DFT results

When CaIrO3-type MgGeO3 (under biaxial strain of +1% in the (001) plane, other dimensions fixed) is calculated with rigid-ion Morse (force field), the energy relative to the unstrained cell is 2.713 meV/atom and the mean in-plane stress, positive in tension is 4.461 GPa.
We ran Stillinger-Weber (force field) on trigonal HgZn5S5Se in P3m1 (uniaxially strained by -1.6% along [0001]) and found that its energy relative to the unstrained cell is 1.594 meV/atom and its uniaxial stress, positive in tension is -1.538 GPa.